DFT results

formula; space group; functional; remark; mixing energy relative to TaS₂ and TaSe₂ in the R-3m structure [meV per atom]
S1 Se7 Ta4; Cm; r2SCAN+D3(BJ); doubtful: it includes the strain energy of another functional's geometry; 0.877